DFT results

Q: What does DFT-r2SCAN give for calcite-type AlBO3?
A: The G-modulus is 153 GPa and the Young's modulus (Y) is 375 GPa.

Q: What does r²SCAN+U+rVV10 give for alpha-FeSO4 in Cmcm, #63?
A: The ρ_calc is 3.69 g cm⁻³ and the decomposition energy ΔE_d (compound minus competing phases) is -69 meV per atom.
As measured, it has a density of 3.65 g/cm³ (α, CrVO4 type, powder, X-ray density).

Q: What does r²SCAN+rVV10 give for Ge3 Te4 in R-3m, #166?
A: The net spin moment is 0.0 μ_B/atom.

Task: estimate the DFT-r2SCAN result for CoSeS in P213.
Answer: atomic volume 16 Å^3/atom

Task: estimate the DFT-r2SCAN result for Mn2 Rh1 in Cmcm, #63.
Answer: bulk modulus B_0 134 GPa

Q: What does DFT-r2SCAN give for Pt5 Rh1 in P4/mmm, #123 (no spin)?
A: The calculated bandgap is 0.0 eV.

Task: estimate the DFT-r2SCAN result for C1 Mn3 Mo3 in Fd-3m, #227.
Answer: bulk modulus B_0 182 GPa

Q: What does DFT-r2SCAN give for As4 Cd1 Ga2 Sn1 in I-4, #82?
A: The atomic volume is 25 Å^3/atom.

Task: estimate the r²SCAN+U result for Cu1 O8 W2 Zn1 in P-1, #2.
Answer: formation energy -1.9 eV per atom

Q: What does derived from diffusion Monte Carlo on cohesion (with LDA's fixed nodes) and from the RPA on formation and cohesion (on r²SCAN's orbitals) give for wurtzite-derived Mg2SbN3?
A: The RPA underbinding in the cohesive energy is 0.18 eV per atom.

Task: estimate the DFT-HSE06 result for SrCoRuO5 in C2/c.
Answer: calculated bandgap 1.6 eV

Q: What does DFT-HSE06 give for ilmenite-type MgSnO3 in R-3?
A: The Young's modulus calculated with HSE06 is 214 GPa, the G-modulus is 84 GPa, the elastic bulk modulus is 160 GPa and the Debye temperature is 570.4 K.

Task: estimate the DFT-r2SCAN result for B1 Cr3 O6 in Pnma, #62 (remark: the magnetic order is undecided).
Answer: largest local moment 2.31 μ_B, spontaneous magnetization 0.00 T and energy of the lowest non-ferromagnetic order relative to the ferromagnetic state -36 meV per magnetic atom

Q: What does derived from the RPA on the spins' coupling (on r²SCAN+U's orbitals) give for Co2 Mn3 O8 in Pmn2_1, #31?
A: The RPA stabilization energy of the lowest antiferro- or ferrimagnetic order over FM is 67 meV per magnetic atom.

Task: estimate the AFQMC on cohesion (with the RPA's size correction) result for Be1 Li1 P1 in P4/nmm, #129.
Answer: AFQMC atomization energy per atom 3.57 eV per atom and relative correlation contribution to the cohesive energy 36.9 %

Q: What does DFT-r2SCAN give for Ga1 Ge11 Mn12 Sc2 in P-6m2, #187?
A: The formation energy is -0.3 eV per atom.

Task: estimate the DFT-r2SCAN result for As1 Co1 Mn1 in Pnma, #62.
Answer: largest local moment 3.69 μ_B, spontaneous magnetization 0.90 T, Fermi-level spin polarization magnitude 7 % and energy of the lowest non-ferromagnetic order relative to the ferromagnetic state 31.3 meV per magnetic atom

Q: What does DFT-r2SCAN give for a (012)-oriented Al13 Mn2 surface in P-1, #2?
A: The work function φ is 4.2 eV.

Task: estimate the DFT-r2SCAN result for a (213)-oriented Ni1 Rh3 surface in I4/mmm, #139.
Answer: surface energy per unit area 2.4 J/m²

Q: What does r²SCAN+rVV10 give for the (001) surface of Ag3SbSe2S2 in C2?
A: The surface energy per unit area is 0.4 J/m².

Q: What does DFT-r2SCAN give for KCr3S5 in C2/m?
A: The largest local moment is 2.77 μ_B, the spontaneous magnetization is 0.00 T and the energy of the lowest non-ferromagnetic order relative to the ferromagnetic state is -17 meV per magnetic atom.

Q: What does DFT-HSE06 give for Li2 Se3 Sn1 in Cc, #9?
A: The calculated direct band gap is 2.17 eV.

Task: estimate the diffusion Monte Carlo on cohesion (with LDA's fixed nodes, against r²SCAN) result for elpasolite K2NaAlF6.
Answer: change in cohesive energy on going from DFT to diffusion QMC 0.05 eV per atom

Q: What does r²SCAN+rVV10 give for Bi2 S2 Te1 in R3m, #160?
A: The ρ_calc is 7.03 g cm⁻³, the decomposition energy ΔE_d (compound minus competing phases) is 21 meV per atom and the E_coh is 3.13 eV per atom.